Ga₂In₃PSb₄ (#44) was studied in PET-MAD-S 1.6 (machine-learned potential), where its lowest optical phonon at the zone centre (negative if imaginary) equals 35.64 cm⁻¹.
Within HSE06, GaFe₂La (#194) is found to have a lowest optical phonon at the zone centre (negative if imaginary) of 60.54 cm⁻¹.
An ultrathin sheet of tin disulfide (under an in-plane biaxial strain of +1.2%) was studied in PET-OMAD-S (machine-learned potential), where its lowest optical phonon at the zone centre (negative if imaginary) equals 192.5 cm⁻¹.
ordered Hf₀.₇₅Zr₀.₂₅O₂ (#121) (+1% isotropic strain within the (001) plane) was studied in r2SCAN, where its lowest optical phonon at the zone centre (negative if imaginary) equals 36.16 cm⁻¹, its mean electronic relative permittivity equals 4.826, its long-wavelength refractive index (mean over directions) equals 2.197 and its birefringence (extraordinary less ordinary index) equals -0.135.
Within r2SCAN, Ti2Mn2Pd2AlGe (P-4m2) is found to have a lowest optical phonon at the zone centre (negative if imaginary) of 114.2 cm⁻¹.
Within SevenNet-0+D3(BJ) (machine-learned potential), PdS2Br6 (P-1) is found to have a lowest optical phonon at the zone centre (negative if imaginary) of 28.08 cm⁻¹.
Within r²SCAN+D3(BJ), C₁₈H₈B₂N₄O₄ (#2) (under 1 GPa pressure) is found to have a lowest optical phonon at the zone centre (negative if imaginary) of 39.92 cm⁻¹.
Within PBEsol, B₄P₃As (#121) (uniaxially strained by -1% along [001]) is found to have a lowest optical phonon at the zone centre (negative if imaginary) of 251.5 cm⁻¹.